| crystal | space group | functional | calculated band gap [eV] |
|---|---|---|---|
| VCl2F | C2/m | HSE06 hybrid DFT | 2.7 |
| orthorhombic Cl5 Cs2 Ir1 O1 | Cmcm | r2SCAN+rVV10 | 1.6 |